crystal & symmetry & functional & volume [Å³/atom] \\
\hline
orthorhombic PtScSi2 & #63 & r2SCAN & 16.6 \\
tetragonal Ga3Pt4YSr2 & #115 & r2SCAN & 21.2 \\
orthorhombic BrF & #19 & r2SCAN+rVV10 & 21.9 \\
ScCrPoO6 & P-31c & r2SCAN & 11.8 \\